DFT results

Calculations on a neutral Ir vacancy (site 2 of 2) in RuIr3O8 (Cmmm) (24-atom cell, from the pure elements) with RPBE (remark: doubtful: it includes the strain energy of another functional's geometry) yield an E_form of 2.19 eV.
With DFT (PBE), we obtain for B substituting for Si in Si2N2O (Cmc21) (1 in 12) an a of 8.894 Å, a lattice constant b of 5.491 Å, a c-axis lattice parameter of 4.861 Å, an average nearest-neighbor distance at the 4-coordinate dopant site of 1.563 Å and a volume change per atom of -2.521 %.
Calculations on the (110) surface of ordered Mg0.5Cd0.5Se (I-42d) (10.6 Å slab) with DFT (r2SCAN) yield an E_vac − E_CBM of 3.80 eV.
Calculations on a neutral native P interstitial in cristobalite-type boron orthophosphate (relative to the pure elements, supercell of 30 atoms) with MACE-MPA-0 (machine-learned potential) yield an E_form of 4.40 eV.
Calculations on Mg4SnGeSi2N8 (P1) with DFT (PBE) yield a harmonic average of the effective mass of holes over crystal directions of 1.661 m₀.
Calculations on La replacing Mg in MgZn2O3 (Pmm2) (1/8 substitution) with DFT (PBE) (remark: doubtful: it includes the strain energy of another functional's geometry) yield a substitution energy of -0.33 eV.
Calculations on the (11-20) surface of YAgSe2 (P3m1) (6.2 Å slab) with DFT-LDA yield a VBM depth below vacuum of 5.18 eV.
Calculations on an atomically thin sheet of ordered SnS0.5Se1.5 with DFT (PBE) (remark: doubtful) yield an E_vac − E_CBM of 5.13 eV.
With PET-OMat-S (machine-learned potential), we obtain for AgP2BiSe6 (P21) a Hill-averaged shear modulus G_H of 6.47 GPa, a VRH Young's modulus of 16.75 GPa, a maximum phonon frequency at Γ (simulation cell) of 457.9 cm⁻¹, a Hill-averaged Poisson ratio of 0.294, a polycrystalline longitudinal sound velocity of 2.149 km s⁻¹ and a S-wave velocity of the polycrystalline material of 1.161 km s⁻¹.
With DFT (PBE), we obtain for an atomically thin sheet of ordered Hf0.5Zr0.5Se0.75S1.25 a mixing enthalpy ΔH_mix with respect to HfZrSe4 and HfZrS4 in the same 2D structure of 1.216 meV atom⁻¹.
Calculations on ordered Hf0.2Zr0.8 (P-6m2) with PET-OMat-S (machine-learned potential) yield a bulk modulus B_0 of 92 GPa.
Calculations on neutral Li at an interstitial site in ordered Sn0.25Si0.25Ge0.5 (P3m1) (36 atoms/cell) with optB86b-vdW yield an average DOS within approximately ±0.4 eV of the Fermi level of 0.137 states/eV per atom.
Calculations on the (010) surface of BiSeI (bismuth selenide iodide) (Pnma) (8.5 Å slab) with DFT (r2SCAN) yield a γ_surf of 0.25 J m-2.
Calculations on ordered Cd0.25Hg0.75Se (P-43m) with PET-OMat-S (machine-learned potential) yield a formation energy per atom of -0.30 eV per atom.
With MACE-MPA-0 (machine-learned potential), we obtain for a neutral Cd vacancy (site 1 of 2) in MgCd2Zn3O6 (Cm) (relative to the pure elements, supercell of 36 atoms) an E_form of 3.64 eV.
Calculations on a sheet of ZrSSe (P3m1) (1 layer) with HSE06@PBE yield a computed lowest direct bandgap of 2.365 eV.
With HSE06@PBE, we obtain for the (110) surface of CaGeN2 (I-42d) (3.8 Å film) a computed lowest direct bandgap of 2.695 eV.
With MACE-MPA-0 (machine-learned potential), we obtain for Mn substituting for Ru (next to 1 Ge, 6 Ru and 6 Si) in Ru4GeSi3 (R3) (1 in 16) a substitution energy of 0.07 eV.
Calculations on Pb replacing Mo in ordered W0.875Mo0.125 (Pm-3) (25% Pb substitution) with DFT (PBE) yield an average DOS within approximately ±0.4 eV of the Fermi level of 0.554 states/eV per atom.
Calculations on the (11-20) surface of ordered Ge0.75Si0.25 (P3m1) (5.9 Å film with H-terminated surfaces) with DFT-LDA yield a VBM depth below vacuum of 4.77 eV.
Calculations on the (100) surface of SrCa2F6 (I4/mmm) (5.9 Å slab) with HSE06@PBE yield a computed lowest direct bandgap of 7.272 eV.
With vdW-DF-cx, we obtain for Ta substituting for Mo (next to 6 Se) in MoSSe (P-6m2) (1 in 8) (remark: doubtful: it includes the strain energy of another functional's geometry) a substitution energy of -0.12 eV.
Calculations on the (11-20) surface of NiCoSi4 (R-3m) (5.7 Å slab) with SevenNet-l3i5 (machine-learned potential) yield a γ_surf of 1.49 J m-2.
Calculations on the (110) surface of ZrSi2 (zirconium disilicide) (Fddd) (8.8 Å slab) with DFT (PBEsol) (remark: doubtful: it includes the strain energy of another functional's geometry) yield a γ_surf of 2.30 J m-2.
Calculations on a neutral Te vacancy in BeZn2S2Te (Imm2) (30 atoms/cell) with HSE06@PBE yield a computed largest spacing between adjacent energy levels near the Fermi level of 2.561 eV and a computed HOMO-LUMO gap of 2.561 eV.
With MACE-MPA-0+D3(BJ) (machine-learned potential), we obtain for a neutral Cl-on-I antisite in ordered CdI1.5Cl0.5 (R-3m) (relative to the pure elements, supercell of 24 atoms) an E_form of -0.52 eV.
Calculations on the (010) surface of Hg2ZnSSe2 (Cm) (6.3 Å slab) with DFT (PBEsol) (remark: doubtful: it includes the strain energy of another functional's geometry) yield a γ_surf of 0.36 J m-2.
Calculations on the (100) surface of PbS2 (lead disulfide) (I4/mcm) (9.1 Å slab) with DFT (PBE) yield an E_vac − E_CBM of 4.43 eV.
With revTPSS, we obtain for Ge replacing Al (site 6 of 6) in TaNb2MoAl12 (Pmmm) (4.17% Ge substitution) an average DOS within approximately ±0.4 eV of the Fermi level of 0.328 states/eV per atom.
Calculations on the (11-20) surface of CdHfO3 (cadmium hafnate) (R3c) (5.5 Å slab) with DFT (PBEsol) yield a computed electronic band gap of 2.08 eV.
Calculations on the (10-10) surface of NiAs-type SnCu (P63/mmc) (3.6 Å film) with DFT-LDA yield a γ_surf of 1.08 J m-2.
With DFT (r2SCAN), we obtain for YNbO4 (yttrium orthoniobate) (P21) an electron band mass of 1.77 m₀.